| formula | symmetry | system | method | result |
|---|---|---|---|---|
| BaCaTi₂O₆ | No. 123 | -2.4% biaxial strain in the (110) plane | LDA | energy relative to the unstrained cell 18.27 meV/atom; mean in-plane stress, positive in tension -10.70 GPa |
| Mg₃CdZn₄O₈ | No. 6 | +1% uniaxial strain along [001] | r2SCANh | calculated smallest direct gap 2.207 eV |
| ordered PbS₀.₂₅Se₀.₇₅ | No. 25 | - | rev-vdW-DF2 | volume 28.7 Å³/atom |
| MnSnN2 | C2/m | +0.8% biaxial strain in the (010) plane | PBE | lattice constant a 5.587 Å; lattice constant b 3.219 Å; lattice constant c 5.659 Å; density 6.955 g/cm³; mean distance to the nearest neighbour 2.271 Å; shortest distance from N to its first shell of neighbours 2.255 Å |